Compound & Method & Remark & Result \\
\hline
a-B–Si–Ge–O (15.8 at.% B, 14 at.% Si, 6.1 at.% Ge and 64 at.% O) & r²SCAN+rVV10 & a learned potential made the glass; the cells have voids & harmonic heat capacity (500 K) 0.932 J/(g K); harmonic heat capacity (600 K) 0.999 J/(g K) \\
a-Al–Mg–Sr–O–N (29.7 at.% Al, 11.2 at.% Mg, 7.8 at.% Sr, 27.2 at.% O and 24.1 at.% N) & r²SCAN+rVV10 & a learned potential made the glass & harmonic heat capacity (100 K) 0.227 J/(g K); harmonic heat capacity (150 K) 0.375 J/(g K); harmonic heat capacity (200 K) 0.501 J/(g K); harmonic heat capacity (250 K) 0.601 J/(g K); harmonic heat capacity (300 K) 0.679 J/(g K); harmonic heat capacity (400 K) 0.783 J/(g K) \\
NiY metallic glass (atomic ratio Ni:Y = 77:23) & r2SCAN & a learned potential made the glass & harmonic heat capacity (100 K) 0.242 J/(g K); harmonic heat capacity (150 K) 0.304 J/(g K); harmonic heat capacity (200 K) 0.334 J/(g K); harmonic heat capacity (250 K) 0.349 J/(g K); harmonic heat capacity (300 K) 0.358 J/(g K); harmonic heat capacity (400 K) 0.368 J/(g K) \\
a-GeSbSe (atomic ratio Ge:Sb:Se = 10:23:67) & r²SCAN+rVV10 & a learned potential made the glass & harmonic heat capacity (100 K) 0.207 J/(g K); harmonic heat capacity (150 K) 0.241 J/(g K); harmonic heat capacity (200 K) 0.257 J/(g K); harmonic heat capacity (250 K) 0.266 J/(g K); harmonic heat capacity (300 K) 0.271 J/(g K); harmonic heat capacity (400 K) 0.276 J/(g K) \\